formula, space group, functional, result
Mg2V2O7, "C2/m, no. 12", r2SCAN, electron mass (at 8° from a) 1.2 m_e; electron mass (at 8° from the normal to the ab plane) 8.0 m_e; electron mass (along b) 30 m_e
Ba2VN3, "Cmce, no. 64", r2SCAN, electron mass (along a) 0.34 m_e; electron mass (along c) 1.7 m_e; electron mass (along b) 2.8 m_e
Na3Ac3US8, R-3m, r2SCAN+rVV10, electron mass (in the ab plane) 2.0 m_e
Cs2KMnCl6, "I4/mmm, no. 139", r2SCAN+U+rVV10, electron mass (in the ab plane) 1.1 m_e; electron mass (along c) 34 m_e
Tc3Se4I, "P2_1/c, no. 14", r2SCAN+rVV10, electron mass (at 27° from the normal to the bc plane) 1.2 m_e; electron mass (along b) 1.8 m_e; electron mass (at 4° from [10−1]) 2.9 m_e
RbHgNpTe3, "Cmcm, no. 63", r2SCAN+rVV10, electron mass (along a) 0.20 m_e; electron mass (along c) 0.36 m_e; electron mass (along b) 0.57 m_e
Rb2GaF5, "P4/mmm, no. 123", r2SCAN, electron mass (in the ab plane) 0.57 m_e; electron mass (along c) 0.59 m_e
CuBF4, "P2_1/c, no. 14", r2SCAN, electron mass (along b) 1.0 m_e; electron mass (along a) 1.1 m_e; electron mass (normal to the ab plane) 1.5 m_e
MnFeO3, "Ibca, no. 73", r2SCAN+U, electron mass (along c) 1.9 m_e; electron mass (along b) 15 m_e; electron mass (along a) 20 m_e
Rb3NdAc2S6, "C2/m, no. 12", r2SCAN+rVV10, electron mass (along b) 0.55 m_e; electron mass (normal to the bc plane) 0.58 m_e; electron mass (along c) 0.67 m_e
SrUNbO6, "P-31c, no. 163", r2SCAN+U, electron mass (in the ab plane) 7.0 m_e
Ag2HgO2, "P4_32_12, no. 96", r2SCAN, electron mass (in the ab plane) 1.5 m_e; electron mass (along c) 0.64 m_e
Ca2CdO2Cl2, "C2/m, no. 12", r2SCAN, electron mass (at 19° from the normal to the bc plane) 0.44 m_e; electron mass (along b) 0.52 m_e; electron mass (at 19° from c) 0.53 m_e
PbMn2O6, P-31m, r2SCAN+U, electron mass (in the ab plane) 1.0 m_e; electron mass (along c) 0.62 m_e
SrCd2As2, P-3m1, r2SCAN+rVV10, electron mass (in the ab plane) 0.071 m_e; electron mass (along c) 0.19 m_e
K4NpPu3O12, "C2/m, no. 12", r2SCAN, electron mass (at 4° from a) 1.3 m_e; electron mass (along b) 6.9 m_e; electron mass (at 4° from the normal to the ab plane) 7.0 m_e